gaseous SnMe3Ph (name: trimethyl(phenyl)tin) was studied in ωB97M-V//ωB97X-D3(BJ) (remark: the ion is at best metastable), where its proportion of Sn 5p character in the extra electron's orbital in the optimised anion structure equals 35 %, its proportion of C 2p character in the extra electron's orbital in the optimised anion structure equals 25 %, its proportion of Sn 5s character in the extra electron's orbital in the optimised anion structure equals 15 %, its proportion of C 2s character in the extra electron's orbital in the optimised anion structure equals 10 %, its proportion of H 1s character in the extra electron's orbital in the optimised anion structure equals 5 % and its excess-electron orbital weight outside the occupied free-atom shells (relaxed anion) equals 10 %.
gaseous SnMe3(OH) (name: hydroxotrimethyltin) was studied in ωB97M-V//ωB97X-D3(BJ) (remark: the ion is at best metastable), where its proportion of Sn 5p character in the extra electron's orbital in the optimised anion structure equals 39 %, its proportion of Sn 5s character in the extra electron's orbital in the optimised anion structure equals 18 %, its proportion of O 2p character in the extra electron's orbital in the optimised anion structure equals 12 %, its proportion of C 2p character in the extra electron's orbital in the optimised anion structure equals 11 %, its proportion of H 1s character in the extra electron's orbital in the optimised anion structure equals 6 % and its proportion of C 2s character in the extra electron's orbital in the optimised anion structure equals 4 %.
Within ωB97M-V//ωB97X-D3(BJ), gaseous SnH3 (name: tin trihydride) is found to have a proportion of Sn 5p character in the extra electron's orbital in the optimised anion structure of 67 %, a proportion of Sn 5s character in the extra electron's orbital in the optimised anion structure of 20 %, a proportion of H 1s character in the extra electron's orbital in the optimised anion structure of 13 % and a root-mean-square radius of the excess electron's orbital at the optimized anion geometry of 1.9 angstrom.
Within ωB97M-V//ωB97X-D3(BJ), gaseous SnBr (name: tin monobromide) is found to have a proportion of Sn 5p character in the extra electron's orbital in the optimised anion structure of 93 %, a proportion of Br 4p character in the extra electron's orbital in the optimised anion structure of 6 % and a root-mean-square radius of the excess electron's orbital at the optimized anion geometry of 2.1 angstrom.
gaseous SnMe3(OMe) (name: methoxotrimethyltin) was studied in ωB97M-V//ωB97X-D3(BJ) (remark: the ion is at best metastable), where its proportion of Sn 5p character in the extra electron's orbital in the optimised anion structure equals 39 %, its proportion of Sn 5s character in the extra electron's orbital in the optimised anion structure equals 19 %, its proportion of C 2p character in the extra electron's orbital in the optimised anion structure equals 14 %, its proportion of O 2p character in the extra electron's orbital in the optimised anion structure equals 12 %, its proportion of H 1s character in the extra electron's orbital in the optimised anion structure equals 5 % and its proportion of C 2s character in the extra electron's orbital in the optimised anion structure equals 4 %.
Within ωB97M-V//ωB97X-D3(BJ), gaseous SnF(OH) (name: fluoro(hydroxo)tin) is found to have a proportion of Sn 5p character in the extra electron's orbital in the optimised anion structure of 88 %, a proportion of O 2p character in the extra electron's orbital in the optimised anion structure of 6 % and a root-mean-square radius of the excess electron's orbital at the optimized anion geometry of 2.2 angstrom.
gaseous SnFI (name: fluoroiodotin) was studied in ωB97M-V//ωB97X-D3(BJ), where its proportion of Sn 5p character in the extra electron's orbital in the optimised anion structure equals 88 %, its proportion of I 5p character in the extra electron's orbital in the optimised anion structure equals 6 % and its root-mean-square radius of the excess electron's orbital at the optimized anion geometry equals 2.1 angstrom.
gaseous SnMe2Br2 (name: dibromodimethyltin) was studied in ωB97M-V//ωB97X-D3(BJ), where its proportion of Sn 5p character in the extra electron's orbital in the optimised anion structure equals 34 %, its proportion of Br 4p character in the extra electron's orbital in the optimised anion structure equals 29 %, its proportion of Sn 5s character in the extra electron's orbital in the optimised anion structure equals 23 %, its proportion of C 2p character in the extra electron's orbital in the optimised anion structure equals 7 % and its root-mean-square radius of the excess electron's orbital at the optimized anion geometry equals 2.3 angstrom.
gaseous SnH2Cl2 (name: dichlorodihydridotin) was studied in ωB97M-V//ωB97X-D3(BJ), where its proportion of Sn 5p character in the extra electron's orbital in the optimised anion structure equals 41 %, its proportion of Cl 3p character in the extra electron's orbital in the optimised anion structure equals 29 %, its proportion of Sn 5s character in the extra electron's orbital in the optimised anion structure equals 21 %, its proportion of H 1s character in the extra electron's orbital in the optimised anion structure equals 6 % and its root-mean-square radius of the excess electron's orbital at the optimized anion geometry equals 2.1 angstrom.
Within ωB97M-V//ωB97X-D3(BJ), gaseous Sn(OH) (name: hydroxotin) is found to have a proportion of Sn 5p character in the extra electron's orbital in the optimised anion structure of 92 %, a proportion of O 2p character in the extra electron's orbital in the optimised anion structure of 6 % and a root-mean-square radius of the excess electron's orbital at the optimized anion geometry of 2.2 angstrom.